{"compound": "K2PtI4Br2", "space_group": "No. 139", "method": "r²SCAN+rVV10", "formation energy [eV per atom]": -0.95}
{"compound": "NiMn2(BO3)2", "space_group": "Pnn2", "system": "transition: Curie", "method": "r²SCAN+U fit to orders", "T_C^MFA (total-energy mapping) [K]": 72, "Curie–Weiss temperature Θ_CW from exchange parameters fitted to magnetic orderings [K]": -71, "magnon band width W_mag (fit to spin configurations) [meV]": 16, "spin stiffness D (fit to magnetic orderings) [meV Å²]": 88}
{"compound": "Nowotny–Juza LiMgAs", "method": "r²SCAN", "ρ_calc [g cm⁻³]": 3.01, "energy relative to competing phases [meV per atom]": -88, "cohesive energy E_c [eV per atom]": 2.95}
{"compound": "silver iodide (AgI3)", "space_group": "No. 166", "method": "r²SCAN+rVV10", "total magnetic moment per atom [μB/atom]": 0.00}
{"compound": "potassium yttrium hydride (K2Y2H7)", "space_group": "No. 166", "method": "GGA-PBE", "formation energy [eV per atom]": -0.41}
{"compound": "V2FeB2", "space_group": "P4/mbm", "method": "r²SCAN", "ρ_calc [g cm⁻³]": 6.35, "energy relative to competing phases [meV per atom]": 51, "cohesive energy E_c [eV per atom]": 5.96, "N(E_F) [per eV per atom]": 0.40}
{"compound": "CaMo2O7", "space_group": "P-1", "method": "r²SCAN", "elastic shear modulus [GPa]": 12, "tensile modulus [GPa]": 30}
{"compound": "Ba3MnO5", "space_group": "I4/mcm", "method": "r²SCAN+U", "cell volume per atom [Å3/atom]": 17.3}
{"compound": "cesium europium chloride (CsEuCl3)", "space_group": "No. 221", "method": "r²SCAN+U, with Eu²⁺ and U = 5 eV", "band gap calculated using r²SCAN+U with explicit 4f electrons [eV]": 3.35}
{"compound": "zinc telluride (ZnTe)", "space_group": "No. 160", "method": "GGA-PBE", "total magnetic moment per atom [μB/atom]": 0.00}
{"compound": "MnFeCu", "space_group": "P4/nmm", "method": "r²SCAN", "cell volume per atom [Å3/atom]": 12.7}
{"compound": "SbXeF7", "space_group": "P21/m", "method": "r²SCAN+D4", "total magnetic moment per atom [μB/atom]": 0.00}
{"compound": "K2PtBi2", "space_group": "Cmcm", "method": "r²SCANh", "theoretical minimum direct band gap [eV]": 0.45, "ρ_calc [g cm⁻³]": 6.84}
{"compound": "Li2La", "space_group": "Fd-3m", "method": "r²SCAN", "cell volume per atom [Å3/atom]": 26.7}
{"compound": "cesium rubidium scandium chloride (CsRbSc2Cl6)", "space_group": "No. 194", "method": "r²SCAN+rVV10", "theoretical band gap [eV]": 0.08}
{"compound": "sodium zirconium nitride (NaZr2N3)", "space_group": "No. 164", "method": "r²SCAN", "formation energy [eV per atom]": -1.60}